First-principles data

Compound; Symmetry; System; Method; Remark; Result; observed
LuSi; Cmcm; -; DFT-r2SCAN; doubtful; Fermi-surface average of v_F 5.428 10⁵ m/s; -
Ag1 Au1 Pd2 Si4 Sr2; C222, #21; -; DFT-HSE06; -; calculated band gap 0.00 eV; -
O4 Sc1 Y1; Cm, #8; at 3 gigapascals; DFT-PBEsol; -; calculated E_g (direct) 3.639 eV; -
ordered Mg0.5Zn0.5O; R3m, #160; biaxially strained by +3.6% in the (10-10) plane; DFT-PBEsol; -; average volume per atom 12.2 Å3/atom; -
ScSbO4; P21/c; -; MACE-MPA-0 (machine-learned potential); -; softest optical mode frequency at q = 0 (negative if unstable) 120.4 1/cm; -
ordered Si0.5Ge0.125Sn0.375; Amm2, #38; -; MACE-MPA-0 (machine-learned potential); without LO-TO splitting; maximum zone-center phonon frequency (no LO-TO splitting) 388 1/cm; -
In1 Ir1 Zn1 Zr1; F-43m, #216; -1% axial strain in the [110] direction; PET-OMat-S (machine-learned potential); -; average volume per atom 17.7 Å3/atom; -
ordered Ba0.5Sr0.5F2; P4/mmm, #123; 1/1 SL; PET-MAD-S 1.6 (machine-learned potential); -; average volume per atom 18.0 Å3/atom; -
ordered Al0.5In0.5AgO2; P-3m1, #164; -; PET-OMAD-S+D3(BJ) (machine-learned potential); -; "softest optical mode frequency at q = 0 (negative if unstable) 24.55 1/cm; lattice thermal conductivity at 300 K, averaged over x, y and z 14.37 W/m-K; in-plane (⊥ c) lattice thermal conductivity at 300 K 15.63 W/m-K; phonon thermal conductivity along the c-axis at 300 K 11.85 W/m-K; lattice thermal conductivity (κ_xx + κ_yy + κ_zz)/3 at 300 K with one isotope per element 14.46 W/m-K"; -
barium hexafluorostannate (BaSnF6); Fm-3m, #225; biaxially strained by +0.8% in the (001) plane; PET-MAD-S 1.6 (machine-learned potential); -; "E_strain 0.988 meV/atom; mean in-plane stress σ_∥ (positive = tensile) 0.796 GPa"; -
Ca1 Cu1 La1; Cmcm, #63; -; BEEF-vdW; -; calculated band gap 0.00 eV; -
Ag1 Pd3 Ti2; P4mm, #99; -; MACE-MPA-0 (machine-learned potential); without LO-TO splitting; maximum zone-center phonon frequency (no LO-TO splitting) 223 1/cm; -
C38-type manganese aluminum germanide; -; -; DFT (LDA); -; magnetization M 0.68 μB per atom; saturation moment per atom 0.567 μB (Cu2Sb type)
Hf1 Sc1 Zr2; Cmmm, #65; -; DFT-PBEsol; -; average volume per atom 22.1 Å3/atom; -
Lu2 N1 S1; P63/mmc, #194; -; PET-OMat-S (machine-learned potential); -; softest optical mode frequency at q = 0 (negative if unstable) 63.08 1/cm; -
ordered Al2Te0.5S2.5; P1, #1; -; DFT-r2SCAN; doubtful; directional harmonic mean hole mass ⟨1/m_h*⟩⁻¹ 1.270 m_e; -